With PBEsol, we obtain for a SrAgVTe3(010) slab (P21/m) (slab thickness = 8.4 Å) a magnetic moment per atom of 0.33 μB per atom.
With r2SCAN+SOC, we obtain for a neutral Kr interstitial defect in BaAgBi (P-6m2) (24-atom supercell) a near-Fermi-level density of states (DOS, window half-width ≈ 0.4 eV) of 0.207 states/eV per atom.
With HISS, we obtain for a Sc4Rh2Ga(0001) slab (R-3m) (slab thickness = 7.3 Å) a near-Fermi-level density of states (DOS, window half-width ≈ 0.2 eV) of 0.251 states/eV per atom.
Calculations on Ru5Rh3Co4 (P3m1) with PBEsol+DMFT yield a maximum long-time d-shell magnetic moment in the paramagnetic phase of 0.938 μ_B and a largest instantaneous d-shell moment m_inst of 1.698 μ_B.